DFT results

| Formula | Space group | Theory | N(EF) [per eV per atom] |
|---|---|---|---|
| Sc4AsSe2 | Cmcm | DFT (r2SCAN) | 0.67 |
| SrHg2Sn2 | C2/m | DFT (r2SCAN) | 0.20 |
| MgPt4In3 | I4/mmm | DFT (r2SCAN) | 0.28 |
| Ni5As2 | P63cm | DFT (r2SCAN) | 0.46 |